DFT results

N2O12Si6Sr3 (P-3)
functional: DFT-r2SCAN
calculated VBM–CBM gap: 5.23 eV

2H-WSSe (P63mc), sheet, 1 layer
functional: DFT-PBE
m_e*: 0.32 m_0

ordered Si0.5Ge0.5 (I-4m2), S at the Ge position (next to 2 Ge and 2 Si), -0.8% (001) epitaxial strain, dopant fraction 1/15
functional: DFT-PBEsol
a-axis lattice constant: 3.891 Å
lattice constant c: 16.86 Å
average nearest-neighbor distance at the 4-coordinate dopant site: 2.472 Å
relative variation of the volume per atom: 0.368 %

Cd3S2Se (P3m1), (11-20) slab, 4.3 Å thick layer
functional: DFT (LDA)
ionization potential (IP): 6.12 eV

Mg2Cd2HgTeSe4 (C2), (100) surface, 9.7 Å film
functional: DFT-r2SCAN
CBM depth below vacuum: 4.53 eV

GaInSSe (P3m1), 2D form, 2 ML
functional: DFT (LDA)
remark: doubtful
CBM depth below vacuum: 4.57 eV

SrCd (Pm-3m)
functional: DFT-PBE
a-axis lattice constant: 4.068 Å
mass density: 4.934 g cm⁻³
mean NN distance: 3.523 Å
average distance from Sr to its 8 nearest neighbors: 3.523 Å
experiment: a = 4.003 Å (cubic)

AsBaPPd2 (P4/mmm), neutral Pd antisite on the P site, 30 atoms/cell
functional: DFT-PBEsol
average outward displacement of the defect's nearest neighbors: -0.040 Å
greatest distance moved by any host atom: 0.368 Å

Bi2InSbTe6 (Cm), sheet, 1 layer
functional: r2SCAN+D3(BJ)
energy of cleavage: 0.32 J/m2

Al18Ta4TiW (Cmmm), neutral Ta vacancy defect (site 2 of 2), 48 atoms per supercell, pure elements as reference
functional: DFT-PBE
remark: doubtful: it includes the strain energy of another functional's geometry
E_form: 1.49 eV

Bi2Sb2SeTe5, 2D form
functional: PET-OMAD-S (machine-learned potential)
E_mix (reference: BiSbTe3 and BiSbSe3 sheets of the same type): 6.252 meV/atom

ruthenium, (10-10) slab, 7.0 Å thick layer
functional: LDA (VWN)
density of electronic states g(E) within roughly 0.2 eV on either side of the Fermi level: 1.415 states/eV per atom

cubic boron arsenide (F-43m), (110) slab, 6.7 Å thick layer
functional: DFT-PBE
ionization potential (IP): 5.22 eV

Ge3Si2Sn (P3m1), Al at the Sn position, 1 of 4 replaced
functional: DFT-PBE
density of electronic states g(E) within roughly 0.4 eV on either side of the Fermi level: 0.096 states/eV per atom

hcp Cu (P63/mmc), (10-10) surface, 13.1 Å film
functional: DFT-r2SCAN
remark: doubtful: it includes the strain energy of another functional's geometry
γ_surf: 1.64 J/m2
experiment: Cu (Fm-3m): mean surface energy = 1.65 J/m² (solid-vapor)

alpha-quartz SiO2 (P3121), (0001) surface, 5.5 Å film
functional: DFT (LDA)
remark: doubtful: it includes the strain energy of another functional's geometry
γ_surf: 2.51 J/m2
experiment: SiO2 (quartz, P3121): mean surface energy = 0.78 J/m² (powder)

tungsten, (110) slab, 6.7 Å thick layer
functional: DFT-PBE
density of electronic states g(E) within roughly 0.2 eV on either side of the Fermi level: 0.871 states/eV per atom

zinc oxide, neutral Zn vacancy defect, 36 atoms/cell
functional: DFT-PBE
remark: doubtful: the moment doesn't fit the electron count, so bands are partly filled on this k-mesh
total magnetic moment per cell: 1.827 μB
max. atomic spin moment m_s: 0.212 μB

Ge4SSe4Te3, 2D form
functional: DFT-PBE
mean NN distance: 2.586 Å
thickness between the outermost atoms: 3.606 Å
a-axis lattice constant: 7.270 Å
length of lattice vector b: 12.94 Å
average distance from S to its 3 nearest neighbors: 2.461 Å
average distance from Te to its 3 nearest neighbors: 2.816 Å

CoNi2Si6 (Immm), (100) slab, 3.8 Å thick layer
functional: DFT-r2SCAN
remark: doubtful
density of electronic states g(E) within roughly 0.2 eV on either side of the Fermi level: 0.285 states/eV per atom

Al2CaSi2 (P-3m1), neutral Si vacancy defect, 30-atom supercell at +1% (0001) epitaxial strain
functional: DFT-PBE
density of electronic states g(E) within roughly 0.4 eV on either side of the Fermi level: 0.218 states/eV per atom

B2K2O12RbTa3 (Amm2)
functional: DFT (LDA)
remark: doubtful: it includes the strain energy of another functional's geometry
ΔH_f: -2.99 eV/atom

ordered Ge0.7Si0.3 (Cm), P at the Ge position (site 1 of 7), 1 of 21 replaced
functional: SevenNet-l3i5 (machine-learned potential)
ΔE_sub: 0.22 eV

HfS4V (P2/m), 2D form, 1 monolayer
functional: DFT-PBE
density of electronic states g(E) within roughly 0.2 eV on either side of the Fermi level: 0.429 states/eV per atom
electron spin polarization in an energy window around E_F: 92.61 %
max. atomic spin moment m_s: 1.287 μB

MoS2Se2W (Cm), 2D form, 2 ML
functional: TPSS
harmonic mean of the directional hole effective masses: 1.092 m_0

MoTaW, (010)-oriented film, ca. 14 Å thick, in the ordered crystal's own setting, outermost Mo sites occupied by Ti
functional: DFT-PBE
work function: 4.64 eV

MgS3Se3Zn5 (P3m1), In at the Zn position (site 1 of 5), 1 of 15 replaced
functional: MACE-MPA-0 (machine-learned potential)
ΔE_sub: 0.82 eV

In4Al4AsP3Bi4 (Imm2)
functional: PET-OMat-S (machine-learned potential)
cell volume per atom: 29.9 A^3/atom

IrO5W (Amm2), neutral Ir antisite on the W site, 28 atoms per supercell, pure elements as reference
functional: vdW-DF2
remark: doubtful: it includes the strain energy of another functional's geometry
E_form: 5.16 eV

HfO8SrTa2 (Cm)
functional: HSE06@PBE
calculated VBM–CBM gap: 5.07 eV

zinc telluride, Se at the Te position, 1 of 16 replaced
functional: DFT-r2SCAN
a-axis lattice constant: 6.083 Å
average nearest-neighbor distance at the 4-coordinate dopant site: 2.495 Å
relative variation of the volume per atom: -1.487 %

CsCl-type LaZn
functional: DFT-PBEsol
density of electronic states g(E) within roughly 0.4 eV on either side of the Fermi level: 0.925 states/eV per atom